DFT results

Compound  Symmetry  Case  Theory  Calculated band gap [eV]
Cu2TeBr6  R-3  freestanding sheet, 1L nanosheet  TM  1.5
Co3Ag2PdSb6  R-3  -  PBEsol+DMFT  0.0
Ca2RhN2(0 0 1)  I4/mmm  thickness t = 6.1 Å  HSEsol  0.0
RbKN6  I422  -  r2SCAN meta-GGA  4.7
CrClBr2  C2/m  freestanding sheet, 1L nanosheet  r²SCAN+rVV10  2.2
Sb3Se4  R-3m  -  HSE12s  0.0
CaIn2Ir4Sn4  -  (001)-oriented slab, thickness t ≈ 14 Å (ordered-cell indices)  HSE12  0.0
MoCu4(1 1 0)  I4/mmm  thickness t = 3.6 Å  HSE06 hybrid DFT  0.0